| formula | space group | functional | result | measured |
|---|---|---|---|---|
| Rb2Mn3Se4 | Ibam | r2SCAN+rVV10 | electron DOS effective mass 4.6 m0; effective density of states in the conduction band at 300 K 2.5e+20 cm⁻³; energy difference from the first conduction band to the next with the same spin 0.01 eV; mh* 3.1 m0; hole DOS effective mass 5.8 m0; valence band effective density of states Nv at 300 K 3.5e+20 cm⁻³ | - |
| tin selenide | No. 11 | r2SCAN+rVV10 | second-order elastic constant C44 16.5 GPa; second-order elastic constant C55 16.5 GPa; second-order elastic constant C66 39.1 GPa; second-order elastic constant C15 -4.0 GPa; second-order elastic constant C25 -1.1 GPa; second-order elastic constant C35 -1.4 GPa | - |
| CaYPtZn | No. 38 | r²SCAN | worst-axis resistivity scaling figure of merit ρ0 × λ 20.2 ×10⁻¹⁶ Ω m² | - |
| indium bismuthide | No. 71 | r2SCAN+rVV10 | ΔHf -0.01 eV per atom | - |
| Zn(NH3)2(NH2)Br | No. 14 | r2SCAN+rVV10 | EFG Vzz (Zn) -6.59 ×10²¹ V/m²; electric field gradient asymmetry η at the zinc nucleus 0.26; Zn NQCC (absolute value) 19.4 MHz; highest nuclear quadrupole resonance frequency of zinc 5.76 MHz; EFG Vzz (Br) -3.07 ×10²¹ V/m²; electric field gradient asymmetry η at the bromine nucleus 0.56 | - |
| Sr2LaPt | No. 129 | r²SCAN | average Bader volume per Sr atom 51.4 Å3; average Bader volume per La atom 25.6 Å3; average Bader volume per Pt atom 37.7 Å3 | - |
| Sc6TeSe3 | P21/m | r²SCAN | density of states at the Fermi energy including spin-orbit interaction 0.48 per eV per atom | - |
| Li2CrO4 | R-3 | r²SCAN | ΔHf -2.14 eV per atom | formation enthalpy -2.056 eV/atom (298 K) |